* ZnPt₂ScLa in I4̄m2, +3% biaxial (001) strain at constant perpendicular cell length: DFT-r2SCAN mean nearest-neighbor separation 2.834 Å, smallest first-neighbour distance of zinc 2.721 Å, longest Zn bond length in the first coordination shell 2.981 Å